Computed values

the reaction SiHOH* → SiOH* + H* on Mo(111) by optB88-vdW//rev-vdW-DF2 (remark: not checked against measurements) → reaction energy with each species adsorbed separately -0.24 eV
acid dissociation [Ta(OH)₃(H₂O)₃]²⁺ ⇌ [Ta(OH)₄(H₂O)₂]⁺ + H⁺ in water by DLPNO-CCSD(T)/CBS//B3LYP-D4 plus ωB97M-V/SMD solvation with no outer waters and a literature proton hydration energy (remark: the same calculation in ωB97M-V/SMD missed its lab check; the method's mean absolute error on like measurements is 4.4 log units) → pKa value at 25 °C -7.6
HfO₂/SiO₂/Si(110), mean line of the regular O atoms inside the amorphous SiO2 on the channel's upper face in a stack by PBEsol ΔSCF on HSE06 geometries (remark: one small model of the interface) → O 1s binding energy relative to the Si valence band maximum, calibrated to one experimental peak 532.32 eV
InGaZnO₄ with an amorphous structure, Zn atom (bonded to 5 O; to 4 O without the defect; 2.62 Å from the defect) at interstitial H (charge -1; as a hydroxyl; nearest metals Ga at 2.6 Å, Zn at 2.6 Å, Zn at 2.8 Å, In at 2.9 Å and In at 3.1 Å) by r2SCAN (remark: not checked against measurements; a learned potential made the glass; metals trap two of the electrons, and in HSE06 such forms are almost never as stable as charge +1; without the cell's charged background, about 0.2 eV higher per unit of positive charge; with the core hole its sign may differ) → Zn 1s XPS binding energy shift (initial-state approximation) referenced to the mean of all Zn sites in the defect-free film -0.35 eV, Zn 1s binding energy shift in the initial-state approximation, relative to the same atom without the defect -0.46 eV
one Zr atom on free-standing pristine monolayer 1T-PtS2 by HSE06+rVV10 on r2SCAN+rVV10 geometries (remark: not checked against measurements) → barrier to cross the sheet from its most stable binding site 2.92 eV
hydrogenated amorphous silicon nitride (SiN:H) with 20% H (modelled as Si44N62H26), reaction Si-N + H2O → Si-OH + H-N of one molecule with one Si-N bond, lowest found in a search over such bonds by rev-vdW-DF2 on r2SCAN+rVV10 geometries (remark: the same calculation in r2SCAN+rVV10 missed its lab check on reaction energies; the glass is a bond-switching model; includes a lasting rearrangement of the glass) → net reaction energy E_rxn (reference: molecule in vacuum and empty glass matrix, negative values favorable) -1.27 eV
free-standing (011) slab of polar orthorhombic (Pca21) ZrO₂ with 8 cation layers, polarization along c, HCl adsorbed on both sides, 3 per side per 38 Å² surface cell by LDA on r2SCAN+rVV10 geometries (remark: not checked against measurements) → parent bulk phase energy with the monoclinic (P21/c) bulk set to zero 40.1 meV per cation
a single Rh adatom on bare C54-TiSi2(001) by rev-vdW-DF2 (remark: the same calculation in r2SCAN+rVV10 missed its lab check on metal adatoms; the adatom is metastable, as it's lower once it enters or rearranges the surface; the thin slab distorts; the surface is metastable, as it has a lower form) → adatom adsorption energy, E_ads = E(slab+atom) − E(slab) − E(atom) -6.639 eV